Computed values

We ran r²SCAN on a (110)-oriented surface of half-Heusler NbCoGe (film 14.0 angstroms in thickness) and found that its electron affinity is 4.17 eV. When FeRh4Ni [Pm] is calculated with GGA-PBEsol, the magnetic moment is 0.75 μB/atom. We ran r²SCAN on an O_{i} (q = 0) center in RaAlO6I [P312] (supercell of 27 atoms) (remark: doubtful: the cell's symmetry or starting geometry may have kept it from a lower structure) and found that its net spin moment of the cell is 2 μB and its largest spin moment on one atom is 1.299 μB. We ran GGA-PBEsol on a (11-20)-oriented surface of SrHOBr [P63mc] (film 10.4 angstroms in thickness) and found that its electron affinity is 1.79 eV. We ran BEEF-vdW on a V_{Cu} (q = 0) center (4-fold site) in CaCuO2 [Cmmm] (relative to the pure elements, supercell of 32 atoms) (remark: doubtful: it includes the strain energy of another functional's geometry) and found that its formation energy is 0.56 eV. We ran r2SCAN+rVV10 on a Sn_{P} center (site 4 of 4) in InAl2BP4 [Pm] (site fraction 1/16) and found that its substitution energy is 0.95 eV. When Sr2MgGa3Sn4 [P-4m2] is calculated with r²SCAN, the density of states within about 0.4 eV of the Fermi level is 0.324 states/eV per atom. When a V_{Sc} (q = 0) center (site 3 of 3) in Y2Sc3InN6 [Pmm2] (relative to the pure elements, supercell of 24 atoms) is calculated with r²SCAN, the formation energy is 9.14 eV. When a La_{Rh} (q = 0) center (site 2 of 3) in La2Rh4AuAs3 [P-4m2] (relative to the pure elements, supercell of 30 atoms) is calculated with PET-MAD-S 1.6 (machine-learned potential), the formation energy is 1.25 eV. We ran r²SCAN on a (101)-oriented surface of La2SbO2 [I4/mmm] (film 11.5 angstroms in thickness) and found that its surface energy is 0.73 J/m2. We ran HSE06 on a sheet of MoVPt2Se8 [P2] (1L) (remark: doubtful: the cells may differ in a second way, such as a distortion that only some of them made, so their differences needn't come from the stated change) and found that its computed band gap is 0.36 eV. We ran GGA-PBEsol on LaRhGa3 [I4mm] and found that its density of states within about 0.2 eV of the Fermi level is 0.598 states/eV per atom, its shear modulus (Hill average) is 30.36 GPa, its Young's modulus (Hill average) is 82.31 GPa, its elastic constant C11 is 132.1 GPa, its elastic constant C12 is 58.38 GPa and its elastic constant C13 is 85.65 GPa.